Simulation summary

Task: estimate the PET-OMat-S (machine-learned potential) result for In5AsAlP7 (R3m) (-3% biaxial strain in the (0001) plane).
Answer: total energy per atom referenced to zero strain 19.11 meV per atom and mean in-plane normal stress in the tension-positive convention -4.175 GPa

Task: estimate the SevenNet-l3i5 (machine-learned potential) result for ε-Co3N (biaxial ε_∥ = -1.6%, (10-10) plane).
Answer: total energy per atom referenced to zero strain 2.479 meV per atom and mean in-plane normal stress in the tension-positive convention -2.450 GPa

Task: estimate the EAM (force field) result for L12 Co3Ti (uniaxial strain ε = +1.6% along [111]).
Answer: total energy per atom referenced to zero strain 2.252 meV per atom and uniaxial stress (tension positive) 3.569 GPa

Q: What does MACE-MPA-0 (machine-learned potential) give for FeCuBa2O3S (P4/nmm, #129) (biaxial ε_∥ = -3.6%, (100) plane)?
A: The total energy per atom referenced to zero strain is 19.00 meV per atom and the mean in-plane normal stress in the tension-positive convention is -5.264 GPa.

Task: estimate the PET-OMat-S (machine-learned potential) result for the Fe-Co-Cu compound FeCo4Cu3 (Pmmm, #47) (biaxial ε_∥ = +1%, (100) plane).
Answer: total energy per atom referenced to zero strain 1.118 meV per atom and mean in-plane normal stress in the tension-positive convention 1.459 GPa

Task: estimate the PET-OMat-S (machine-learned potential) result for the hafnium cobalt nickel germanide Hf4CoNi3Ge4 (I-42m, #121) (biaxial ε_∥ = +1%, (001) plane).
Answer: total energy per atom referenced to zero strain 1.739 meV per atom and mean in-plane normal stress in the tension-positive convention 1.709 GPa

Q: What does MACE-MPA-0 (machine-learned potential) give for the magnesium nitride Mg3N2 (P-3m1, #164) (biaxial ε_∥ = -1.5%, (11-20) plane)?
A: The total energy per atom referenced to zero strain is 3.434 meV per atom and the mean in-plane normal stress in the tension-positive convention is -3.213 GPa.

Q: What does MACE-MPA-0 (machine-learned potential) give for Zr5Ni4Al (P4/m) (+1.6% uniaxial strain along [110])?
A: The total energy per atom referenced to zero strain is 1.091 meV per atom and the uniaxial stress (tension positive) is 1.296 GPa.

Q: What does DFT (r2SCAN) give for TlK2PO4 (Imm2, #44) (+1.5% biaxial strain parallel to (001), zero out-of-plane strain)?
A: The total energy per atom referenced to zero strain is 1.630 meV per atom and the mean in-plane normal stress in the tension-positive convention is 1.273 GPa.

Q: What does PET-OMat-S (machine-learned potential) give for MgHg2STe2 (I-4m2, #119) (biaxial ε_∥ = -1%, (110) plane)?
A: The total energy per atom referenced to zero strain is 0.688 meV per atom and the mean in-plane normal stress in the tension-positive convention is -0.341 GPa.

Task: estimate the DFT (PBEsol) result for the Pd-In compound Pd3In7 (Im-3m, #229) ([001] axis strained by +2.4%, remaining dimensions unchanged).
Answer: total energy per atom referenced to zero strain 5.208 meV per atom and uniaxial stress (tension positive) 3.330 GPa

Q: What does PET-OMat-S (machine-learned potential) give for Ge4Si3C (R3m, #160) (+3% biaxial strain parallel to (11-20), zero out-of-plane strain)?
A: The total energy per atom referenced to zero strain is 19.93 meV per atom and the mean in-plane normal stress in the tension-positive convention is 5.088 GPa.

Task: estimate the PET-OMat-S (machine-learned potential) result for CuAl2-type Sn2Fe (biaxial ε_∥ = -1.6%, (001) plane).
Answer: total energy per atom referenced to zero strain 5.582 meV per atom and mean in-plane normal stress in the tension-positive convention -3.021 GPa

Task: estimate the PET-MAD-S 1.6 (machine-learned potential) result for the zirconium sulfide ZrS (P4/nmm, #129) (biaxial ε_∥ = +3%, (110) plane).
Answer: total energy per atom referenced to zero strain 17.72 meV per atom and mean in-plane normal stress in the tension-positive convention 4.536 GPa

Q: What does EAM (force field) give for the Fe-Co-Pd compound Fe2Co9Pd (P3m1, #156) (uniaxial strain ε = +2% along [0001])?
A: The total energy per atom referenced to zero strain is 3.451 meV per atom and the uniaxial stress (tension positive) is 4.746 GPa.

Task: estimate the AM05 result for zinc-blende AlAs (F-43m) (-3% biaxial strain in the (001) plane).
Answer: total energy per atom referenced to zero strain 15.03 meV per atom and mean in-plane normal stress in the tension-positive convention -3.581 GPa

Q: What does PET-OMat-S (machine-learned potential) give for Sn2Si4GeC (Pm, #6) (under +1.12% shear between [001] and [010])?
A: The total energy per atom referenced to zero strain is 0.304 meV per atom and the shear stress τ is 0.436 GPa.

Q: What does r²SCAN+D3(BJ) give for YLuCl2Br4 (C2) (+0.75% biaxial strain in the (001) plane)?
A: The total energy per atom referenced to zero strain is 0.326 meV per atom and the mean in-plane normal stress in the tension-positive convention is 0.303 GPa.

Q: What does SevenNet-l3i5 (machine-learned potential) give for the Cd-Pd-Ga-Al compound Cd4Pd2GaAl (P-6m2, #187) (+2.4% biaxial strain parallel to (0001), zero out-of-plane strain)?
A: The total energy per atom referenced to zero strain is 13.60 meV per atom and the mean in-plane normal stress in the tension-positive convention is 4.440 GPa.

Q: What does PET-OMAD-S (machine-learned potential) give for the calcium nickel oxide Ca2Ni2O5 (P4/mmm, #123) (biaxial ε_∥ = +2.4%, (110) plane)?
A: The total energy per atom referenced to zero strain is 10.19 meV per atom and the mean in-plane normal stress in the tension-positive convention is 6.005 GPa.

Task: estimate the PET-MAD-S 1.6 (machine-learned potential) result for stannite ZnCu2GeS4 (under +1.5% shear between [001] and [100]).
Answer: total energy per atom referenced to zero strain 0.461 meV per atom and shear stress τ 0.619 GPa

Q: What does DFT (PBEsol) give for Nb2Os3Sn2 (R3m) (-2% uniaxial strain along [0001])?
A: The total energy per atom referenced to zero strain is 6.111 meV per atom and the uniaxial stress (tension positive) is -5.577 GPa.

Q: What does DFT (PBEsol) give for TiPbAs2O8 (C2/m, #12) (biaxial ε_∥ = +4.5%, (010) plane)?
A: The total energy per atom referenced to zero strain is 14.66 meV per atom and the mean in-plane normal stress in the tension-positive convention is 3.834 GPa.

Task: estimate the PET-OMat-S+D3(BJ) (machine-learned potential) result for TeBr (C2/m, #12) (under +2.25% shear between [010] and [100]).
Answer: total energy per atom referenced to zero strain 0.886 meV per atom and shear stress τ 0.393 GPa